DFT results

Calculations on Fe3AlNi2 in P3m1 with DFT-PBEsol (remark: doubtful) yield an elastic constant C13 of 92.69 GPa, an elastic constant C33 of 405.8 GPa, an elastic constant C44 of 97.03 GPa, a largest spin moment on one atom of 1.570 μB, a Poisson's ratio (Hill average) of 0.253 and a longitudinal speed of sound in a polycrystal of 6.561 km/s.
With DFT-PBEsol, we obtain for K2PbSnCl6 in R3, No. 146 an elastic constant C13 of 18.02 GPa, an elastic constant C33 of 21.25 GPa, an elastic constant C44 of 8.14 GPa, a Poisson's ratio (Hill average) of 0.382, a longitudinal speed of sound in a polycrystal of 2.966 km/s and a transverse speed of sound in a polycrystal of 1.298 km/s.
With DFT-PBEsol, we obtain for Li2TlGaTe4 in I-4 an elastic constant C13 of 23.00 GPa, an elastic constant C33 of 38.60 GPa, an elastic constant C44 of 14.91 GPa, a Poisson's ratio (Hill average) of 0.325, a longitudinal speed of sound in a polycrystal of 2.760 km/s and a transverse speed of sound in a polycrystal of 1.406 km/s.
Calculations on InScO2 in R-3m, No. 166 with DFT-PBEsol yield an elastic constant C13 of 97.02 GPa, an elastic constant C33 of 282.6 GPa, an elastic constant C44 of 34.44 GPa, a Poisson's ratio (Hill average) of 0.337, a longitudinal speed of sound in a polycrystal of 5.883 km/s and a transverse speed of sound in a polycrystal of 2.916 km/s.
Calculations on LaCo2GeP in I4mm, No. 107 with DFT-PBEsol yield an elastic constant C13 of 99.52 GPa, an elastic constant C33 of 137.6 GPa, an elastic constant C44 of 100.9 GPa, a largest spin moment on one atom of 0.605 μB, a Drude plasma energy (mean over directions) of 3.768 eV and a Drude plasma energy (in the basal plane) of 3.133 eV.
With DFT-PBEsol, we obtain for Ta3Ni in P4/mmm an elastic constant C13 of 163.0 GPa, an elastic constant C33 of 286.7 GPa, an elastic constant C44 of 65.69 GPa, a Poisson's ratio (Hill average) of 0.378, a longitudinal speed of sound in a polycrystal of 4.285 km/s and a transverse speed of sound in a polycrystal of 1.899 km/s.
Calculations on TiIr2Al in I4/mmm, No. 139 with DFT (LDA) yield an elastic constant C13 of 193.6 GPa, an elastic constant C33 of 409.6 GPa, an elastic constant C44 of 137.0 GPa, a Poisson's ratio (Hill average) of 0.288, a longitudinal speed of sound in a polycrystal of 5.692 km/s and a transverse speed of sound in a polycrystal of 3.106 km/s.
With HSE06+D3(BJ), we obtain for C6N6O3 in P6_3/m, No. 176 an elastic constant C13 of 5.53 GPa, an elastic constant C33 of 14.79 GPa, an elastic constant C44 of 3.12 GPa and a Poisson's ratio (Hill average) of 0.272.
Calculations on BaSeWO6 in P3, No. 143 with DFT-r2SCAN yield an elastic constant C13 of 36.45 GPa, an elastic constant C33 of 46.75 GPa, an elastic constant C44 of 27.46 GPa, a Poisson's ratio (Hill average) of 0.342, a longitudinal speed of sound in a polycrystal of 3.554 km/s and a transverse speed of sound in a polycrystal of 1.742 km/s.
With DFT-PBEsol, we obtain for CdIrZn2 in I-4m2, No. 119 an elastic constant C13 of 114.9 GPa, an elastic constant C33 of 222.8 GPa, an elastic constant C44 of 56.98 GPa, a Drude plasma energy (mean over directions) of 5.143 eV, a Drude plasma energy (in the basal plane) of 5.204 eV and a Drude plasma energy (along c) of 5.017 eV.
Calculations on Mg2CdZnTe4 in R3m, No. 160 with DFT-PBEsol yield an elastic constant C13 of 27.16 GPa, an elastic constant C33 of 68.35 GPa, an elastic constant C44 of 11.66 GPa, a Poisson's ratio (Hill average) of 0.343, a longitudinal speed of sound in a polycrystal of 3.513 km/s and a transverse speed of sound in a polycrystal of 1.716 km/s.
With DFT-HSE06, we obtain for Ba2ZnGa in P4/mmm, No. 123 an elastic constant C13 of 13.99 GPa, an elastic constant C33 of 40.26 GPa, an elastic constant C44 of 20.46 GPa, a Poisson's ratio (Hill average) of 0.200, a longitudinal speed of sound in a polycrystal of 3.046 km/s and a transverse speed of sound in a polycrystal of 1.865 km/s.
With vdW-DF2, we obtain for SrHOBr in P6_3mc, No. 186 an elastic constant C13 of 19.25 GPa, an elastic constant C33 of 58.96 GPa, an elastic constant C44 of 8.82 GPa, a Poisson's ratio (Hill average) of 0.336, a longitudinal speed of sound in a polycrystal of 3.827 km/s and a transverse speed of sound in a polycrystal of 1.904 km/s.
With DFT-PBEsol, we obtain for PdNiIn2 in P4/mmm, No. 123 an elastic constant C13 of 127.6 GPa, an elastic constant C33 of 163.2 GPa, an elastic constant C44 of 64.51 GPa, a Drude plasma energy (mean over directions) of 7.046 eV, a Drude plasma energy (in the basal plane) of 7.147 eV and a Drude plasma energy (along c) of 6.840 eV.
With DFT-PBEsol, we obtain for HfRhAu2 in P4/mmm, No. 123 an elastic constant C13 of 175.8 GPa, an elastic constant C33 of 246.0 GPa, an elastic constant C44 of 78.15 GPa, a Poisson's ratio (Hill average) of 0.380, a longitudinal speed of sound in a polycrystal of 3.998 km/s and a transverse speed of sound in a polycrystal of 1.761 km/s.
Calculations on GaAlB2N4 in R3m with DFT-PBEsol yield an elastic constant C13 of 107.3 GPa, an elastic constant C33 of 677.8 GPa, an elastic constant C44 of 115.7 GPa, a Poisson's ratio (Hill average) of 0.270, a Vickers hardness (empirical estimate) of 20.60 GPa and a longitudinal speed of sound in a polycrystal of 10.01 km/s.
Calculations on K2Ta2SeS3 in P3m1, No. 156 with DFT-PBEsol yield an elastic constant C13 of 36.09 GPa, an elastic constant C33 of 157.7 GPa, an elastic constant C44 of 44.87 GPa, a Poisson's ratio (Hill average) of 0.233, a longitudinal speed of sound in a polycrystal of 4.756 km/s and a transverse speed of sound in a polycrystal of 2.807 km/s.
Calculations on VGeSi in I4mm with DFT (LDA) yield an elastic constant C13 of 92.38 GPa, an elastic constant C33 of 357.6 GPa, an elastic constant C44 of 182.9 GPa, a Poisson's ratio (Hill average) of 0.198, a longitudinal speed of sound in a polycrystal of 7.369 km/s and a transverse speed of sound in a polycrystal of 4.522 km/s.
With rVV10, we obtain for In3Ga5Se5S3 in P3m1 an elastic constant C13 of 13.85 GPa, an elastic constant C33 of 38.34 GPa, an elastic constant C44 of 9.60 GPa and a Poisson's ratio (Hill average) of 0.270.
Calculations on KFePb2O6 in R3, No. 146 with DFT-PBEsol (remark: not the ground state) yield an elastic constant C13 of 54.89 GPa, an elastic constant C33 of 68.61 GPa, an elastic constant C44 of 32.09 GPa, a largest spin moment on one atom of 2.018 μB, a Poisson's ratio (Hill average) of 0.335 and a longitudinal speed of sound in a polycrystal of 4.083 km/s.
Calculations on MgCd3Te3Se in R3m, No. 160 with DFT-PBEsol yield an elastic constant C13 of 29.40 GPa, an elastic constant C33 of 69.92 GPa, an elastic constant C44 of 11.78 GPa, a Poisson's ratio (Hill average) of 0.352, a longitudinal speed of sound in a polycrystal of 3.371 km/s and a transverse speed of sound in a polycrystal of 1.610 km/s.
With DFT-HSE06, we obtain for CaCrMnP2 in I-4m2, No. 119 (remark: doubtful: it relaxed to a cell whose proportions differ from the given one's by over 8%) an elastic constant C13 of 22.48 GPa, an elastic constant C33 of 30.79 GPa, an elastic constant C44 of 16.11 GPa, a largest spin moment on one atom of 3.842 μB, a Poisson's ratio (Hill average) of 0.217 and a longitudinal speed of sound in a polycrystal of 4.314 km/s.
With DFT-PBEsol, we obtain for YScRuAg in P4mm, No. 99 an elastic constant C13 of 76.11 GPa, an elastic constant C33 of 131.6 GPa, an elastic constant C44 of 41.80 GPa, a Drude plasma energy (mean over directions) of 4.735 eV, a Drude plasma energy (in the basal plane) of 4.138 eV and a Drude plasma energy (along c) of 5.745 eV.
With DFT-PBEsol, we obtain for ZrMn2As2 in I4/mmm, No. 139 an elastic constant C13 of 108.0 GPa, an elastic constant C33 of 150.0 GPa, an elastic constant C44 of 3.46 GPa, a largest spin moment on one atom of 1.998 μB and a Poisson's ratio (Hill average) of 0.428.
With DFT-PBEsol, we obtain for KSnP in R3m, No. 160 an elastic constant C13 of 14.53 GPa, an elastic constant C33 of 49.05 GPa, an elastic constant C44 of 14.76 GPa, a Poisson's ratio (Hill average) of 0.246, a longitudinal speed of sound in a polycrystal of 3.945 km/s and a transverse speed of sound in a polycrystal of 2.289 km/s.
Calculations on IrNiCu2 in P4mm, No. 99 with DFT-PBEsol yield an elastic constant C13 of 189.3 GPa, an elastic constant C33 of 243.3 GPa, an elastic constant C44 of 130.0 GPa, a Drude plasma energy (mean over directions) of 5.093 eV, a Drude plasma energy (in the basal plane) of 5.572 eV and a Drude plasma energy (along c) of 3.966 eV.
With DFT-PBEsol, we obtain for LaScS2 in R-3m, No. 166 an elastic constant C13 of 85.05 GPa, an elastic constant C33 of 139.3 GPa, an elastic constant C44 of 79.35 GPa, a Drude plasma energy (mean over directions) of 5.479 eV, a Drude plasma energy (in the basal plane) of 5.300 eV and a Drude plasma energy (along c) of 5.820 eV.
With DFT-PBEsol, we obtain for In3Al2P4Sb in R3m, No. 160 an elastic constant C13 of 37.34 GPa, an elastic constant C33 of 127.6 GPa, an elastic constant C44 of 29.30 GPa, a Poisson's ratio (Hill average) of 0.285, a Vickers hardness (empirical estimate) of 5.055 GPa and a longitudinal speed of sound in a polycrystal of 5.104 km/s.
Calculations on Rb4ZnP2 in R-3m, No. 166 with DFT-HSE06 yield an elastic constant C13 of 6.94 GPa, an elastic constant C33 of 38.29 GPa, an elastic constant C44 of 4.38 GPa, a Poisson's ratio (Hill average) of 0.298, a longitudinal speed of sound in a polycrystal of 2.981 km/s and a transverse speed of sound in a polycrystal of 1.600 km/s.
With DFT-PBEsol, we obtain for ZrRuAu2 in P4/mmm, No. 123 an elastic constant C13 of 163.1 GPa, an elastic constant C33 of 272.0 GPa, an elastic constant C44 of 110.7 GPa, a Drude plasma energy (mean over directions) of 2.502 eV, a Drude plasma energy (in the basal plane) of 2.421 eV and a Drude plasma energy (along c) of 2.656 eV.
Calculations on NbAl3 (niobium trialuminide) in P4/mmm, No. 123 with DFT-r2SCAN yield an elastic constant C13 of 48.02 GPa, an elastic constant C33 of 217.3 GPa, an elastic constant C44 of 40.33 GPa, a Poisson's ratio (Hill average) of 0.337, a longitudinal speed of sound in a polycrystal of 6.241 km/s and a transverse speed of sound in a polycrystal of 3.097 km/s.
With DFT-PBEsol, we obtain for Ga6PAs5 in P3m1, No. 156 an elastic constant C13 of 29.67 GPa, an elastic constant C33 of 160.5 GPa, an elastic constant C44 of 35.85 GPa, a Poisson's ratio (Hill average) of 0.244, a Vickers hardness (empirical estimate) of 6.684 GPa and a longitudinal speed of sound in a polycrystal of 5.045 km/s.